Compound; System; Functional; Remark; Result
amorphous indium zinc oxide with an atomic In:Zn ratio of 1:3; "O atom (neighbours Zn at 1.86 Å (which has 4 O), Zn at 1.91 Å (5 O), In at 2.04 Å (5 O); H at 2.17 Å; 2.16 Å from the defect) at an O vacancy with one H 2.5 Å away (charge -1; as H on metal; the missing O was bonded to 1 In and 3 Zn; the metals nearest to the vacant site are Zn at 1.5 Å, Zn at 1.7 Å, In at 2.1 Å, Zn at 2.1 Å and Zn at 3.1 Å)"; LAK ΔSCF on r2SCAN geometries; "not checked against measurements; a learned potential made the glass; it may ionize in a larger cell; metals trap two of the electrons, and in HSE06 such forms are almost never as stable as charge +1; without the cell's charged background, about 0.2 eV higher per unit of positive charge"; core-level O 1s binding-energy shift (relative to its element's mean in the defect-free film) -0.73 eV
substitutional fluorine impurity (F_O) in an amorphous oxide of Ga and Zn in the atomic ratio 1:5; -; HSE06 (relaxed in HSE06); "a learned potential made the glass; not checked against measurements; a lower hop is often missed; one hop doesn't show how mobile it is"; standard deviation over sites of the lowest single-hop barrier (charge +1, F moves to another place) 0.42 eV
a-InGaZnO₄ at a low density of 5.24 g/cm³; O atom (of those within 4 Å) whose 1s level changes most at an O vacancy (charge +2); HSE06 ΔSCF on r2SCAN geometries; "not checked against measurements; a learned potential made the glass; without the cell's charged background, about 0.2 eV higher per unit of positive charge; some sites aren't minima in HSE06; most sites include a lasting rearrangement of the glass"; "core-level O 1s binding-energy shift (relative to its element's mean in the defect-free film, mean over 35 sites) 0.38 eV; core-level O 1s binding-energy shift (relative to its element's mean in the defect-free film, lowest of 35 sites) -1.07 eV; core-level O 1s binding-energy shift (relative to its element's mean in the defect-free film, highest of 35 sites) 1.38 eV; core-level O 1s binding-energy shift (relative to its element's mean in the defect-free film, mean over the 3 sites where it's bonded to 2 In and 1 Ga) 0.78 eV"
transition state in the aqueous oxidation of the Si-Si bond of SiH-Si at a corner of a ten-atom cage cut from silicon and capped with H, as on a (111) face (a cluster model of silicon) by H2O2 with HCl; "3 further explicit waters, etchant at 1 mol/L, its parts already together, one-step oxidation; at this point: 2 Si-O bonds form, Si-Si breaks, O-O breaks and 2 H transfers"; ωB97M-V/SMD//B3LYP-D4; -; "Si-Si Wiberg bond order (bond to the leaving group) 0.80; intrinsic atomic orbital charge on the central Si 0.02 e; intrinsic atomic orbital charge on the leaving Si 0.45 e; Si-O Wiberg bond order (forming bond) 0.12"
β-Si₃N₄(101̄0) terminated with 4.5 NH₂ and 4.5 NH groups per nm²; reaction N-H* + WF6 → N-WF5* + HF (first ligand exchange), in-plane supercell area of 1.32 nm²; r2SCAN+rVV10; other bonds change too; "zero-point correction to the activation barrier (from the adsorbed state) -0.14 eV; zero-point correction to the transition-state energy (relative to the separated reactants) -0.08 eV; zero-point correction to the reaction energy (from the separated reactants to the separated products) -0.08 eV"
orthorhombic antimony trisulfide; sodium substituting for antimony, Wyckoff position 4c, coordinated by 6 S at an average distance of 2.84 Å, most favourable growth conditions, Δμ_Na = -2.45 eV and Δμ_Sb = -0.8 eV relative to the elemental phases; r2SCAN+rVV10 with HSE06 band edges; not checked against measurements; "formation energy with Fermi level at valence band top (charge +2) 0.27 eV; formation energy with Fermi level at valence band top (charge +1) 0.64 eV"
hydroxylated monoclinic HfO2(001), with 7.6 bridging OH per nm²; C atom (bonded to 2 O and C) of intact adsorbed acetic acid, coverage 0.95 per nm²; r2SCAN ΔSCF on r2SCAN+rVV10 geometries; "not checked against measurements; at best metastable, as a reacted form is lower; less sure, as electrons probably drifted into a level that the hole pulls down"; "core-level C 1s binding-energy shift (relative to C bonded to 2 O and C in gaseous AcOH) -0.64 eV; final-state (screening) part of the C 1s shift (relative to C bonded to 2 O and C in gaseous AcOH) -1.78 eV"
Fe at the Cu Σ3 (112)[11̄0] symmetric tilt GB (fcc); solute on the most highly compressed Cu site, 0.63 nm² of boundary per solute atom; r2SCAN meta-GGA; this method missed its lab check; segregation energy from a substitutional site in bulk Cu (negative if bound) 0.11 eV
corundum (alumina); hafnium–lanthanum complex (Hf_Al–La_Al), lowest-energy structure taken separately for each charge; HSE06 hybrid DFT; "the supercell may bias an open shell's anisotropy; not checked against measurements"; "lowest principal value of the elastic dipole (positive if it expands the crystal) (charge -1, Fermi level at the valence band top) 37.7 eV; middle principal value of the elastic dipole (positive if it expands the crystal) (charge -1, Fermi level at the valence band top) 58.0 eV; highest principal value of the elastic dipole (positive if it expands the crystal) (charge -1, Fermi level at the valence band top) 67.1 eV"
amorphous In-Ga-Zn oxide (In:Ga:Zn = 2:1:1); "In atom (with a share of the trapped electrons; neighbours O at 2.20, 2.20, 2.25, 2.29 and 2.37 Å; nearest metal In at 2.78 Å; 3.38 Å from the defect) at interstitial H (charge -1; as a hydroxyl; nearest metals In at 2.4 Å, Ga at 2.5 Å, In at 2.8 Å, In at 2.8 Å and In at 3.2 Å)"; LAK ΔSCF on r2SCAN geometries; "not checked against measurements; a learned potential made the glass; it may ionize in a larger cell; metals trap two of the electrons, and in HSE06 such forms are almost never as stable as charge +1; includes a lasting rearrangement of the glass; without the cell's charged background, about 0.2 eV higher per unit of positive charge"; core-level In 3d binding-energy shift (relative to its element's mean in the defect-free film) -0.75 eV
reaction Hf(cyclo[CCHCHCHCH])(Cp)* → Hf(Cp)* + cyclo[CCHCHCHCH]* on Hf/N-terminated HfN(100); -; harmonic transition-state theory on optB88-vdW//rev-vdW-DF2; "the same calculation in rev-vdW-DF2 missed its lab check on barriers; DFT didn't follow the whole path"; "log10 of the forward rate constant in s⁻¹ (200 °C) -4.8; log10 of the forward rate constant in s⁻¹ (300 °C) -1.8; log10 of the forward rate constant in s⁻¹ (400 °C) 0.4; log10 of the backward rate constant in s⁻¹ (300 °C, per site at unit coverages) 8.0"
bare siloxane-reconstructed α-quartz SiO₂(0001); "etch step (*O)2SiF2 + HCl(g) → (*O)SiClF2 + *OH (HCl breaking the Si-O back bond; once the site has reacted with 2 HF), simulation cell of 1.44 nm²"; RPBE//r2SCAN+rVV10; not checked against measurements; "adsorption energy before reaction (negative if bound) 0.07 eV; reaction energy (from the separated reactants to the product) 0.47 eV; reaction energy (from the separated reactants to the product, at the best site found) 0.09 eV"
first intermediate in the aqueous cleavage of the Si-Si bond of SiH(OH)-SiH2 in the ring SiH(OH)(SiH2)5 (a cluster model of amorphous silicon) by HF; "3 further explicit waters, etchant at 1 mol/L, associative path; at this point: adduct"; ωB97M-V/SMD//B3LYP-D4; -; "Si-Si Wiberg bond order (bond to the leaving group) 0.92; intrinsic atomic orbital charge on the central Si 0.93 e; intrinsic atomic orbital charge on the leaving Si 0.13 e; Si-F Wiberg bond order (new bond) 0.36"
amorphous oxide with a metal composition of In:Ga:Zn = 3:2:1; "O atom (bonded to 2 Ga and 1 Zn; 2.86 Å from the defect) at an O vacancy with one H 2.9 Å away (charge -1; as H on metal; the missing O was bonded to 1 In, 1 Ga and 2 Zn; the metals nearest to the vacant site are Ga at 1.7 Å, In at 1.9 Å, Zn at 2.2 Å, Zn at 2.3 Å and In at 3.6 Å)"; r2SCAN meta-GGA; "such values missed their lab check; a learned potential made the glass; it may ionize in a larger cell; metals trap two of the electrons, and in HSE06 such forms are almost never as stable as charge +1"; "quadrupole coupling C_Q of ¹⁷O 5.11 MHz; field-gradient asymmetry η 0.64"
aqueous conversion of [Ta(C6H12NO3)(OH)2] (distorted octahedral, singlet, ligand bound by 3 alcohol O and 1 amine N) to [Ta(C6H12NO3)(OH)2(H2O)] (pentagonal bipyramidal, singlet, ligand bound by 3 alcohol O and 1 amine N); "balanced by liquid water; ligand, in any protonation state: triethanolamine"; PBE0-D3(BJ)/SMD//B3LYP-D4 with no outer waters; not checked against measurements; standard Gibbs energy change at 25 °C 31.2 kJ/mol
perovskite-type BaTiO₃ with 1 W on the Ti sublattice and 1 vacancy on the Ba sublattice per 8 formula units; lowest-energy arrangement found, stress-free, space group R3m, pseudocubic axes with a ≤ b ≤ c, single domain at 0 K, clamped strain; r2SCAN+rVV10 with PBEsol's Born charges and ε∞; "this method missed its lab check; the cell is polar, so this may be a frozen ferroelectric's response"; "mean static permittivity 113; static permittivity along a 113; static permittivity along b 113; static permittivity along c 113"